Computed values

At the r²SCAN on HSE06 geometries level, a substitutional lanthanum impurity at the zirconium site adjacent to a substitutional scandium impurity at the zirconium site in monoclinic zirconium dioxide (charge -1, spin 1/2, about C1 symmetry, nucleus: Zr with 7 O at 2.06 to 2.23 Å, 3.11 Å from the atom with the most spin) (remark: this charge is never the stable one; the isotropic part is numerically unsure by about 3 MHz; the isotropic part lacks core polarization; in a test radical the isotropic part was over 25% off the all-electron value) shows a ⁹¹Zr isotropic hyperfine coupling constant of 5.01 MHz.